Computed values

* interstitial H atom near the interface of a SiO2 layer on Si(110), 4.4 Å from interface 1 in a-SiO2, bonded to 1 O for q = +1 and to 1 Si for q = -1: HSE06 (remark: one site in one model; one charge is only metastable; its depth differs with its charge; this method missed its lab check) transition level above valence band of Si (+1/0) 1.60 eV, transition level below conduction band of Si (+1/0) -0.47 eV, transition level above valence band of amorphous SiO2 (+1/0) 5.14 eV, transition level below conduction band of amorphous SiO2 (+1/0) 2.34 eV